A freestanding sheet of gallium(II) selenide was studied in r2SCAN, where its directional harmonic mean hole mass ⟨1/m_h*⟩⁻¹ equals 2.822 m_e.
Within PET-MAD-S 1.6 (machine-learned potential), NbW2MoSi8 in P2/m is found to have a formation energy of -0.38 eV atom⁻¹.
Within PBE+D3(BJ), 3R-WS2 in R3m (-3.6% biaxial strain in the (0001) plane) is found to have an ε_zz (z normal to the (0001) plane) of 1.848 %.
Cu2TlSe2 in I4/mmm was studied in PBEsol, where its out-of-plane (c-axis) ρλ product equals 45.30 10⁻¹⁶ Ω m².
ordered TlCl₀.₅I₀.₅ in Amm2, #38 (-1.6% (001) biaxial strain) was studied in optB88-vdW, where its calculated smallest direct gap equals 1.479 eV.
tetragonal strontium molybdate ([001], [110] shear strain component = +1.5%) was studied in HSEsol, where its calculated smallest direct gap equals 5.141 eV.
Within rev-vdW-DF2, MgZnCl4 in P-4m2 is found to have a calculated smallest direct gap of 3.978 eV.
Within r2SCAN, Sn₂Sr₃Te₇ in I4/mmm, #139 (pressurized to 2 GPa) is found to have a V/N of 34.6 A^3/atom.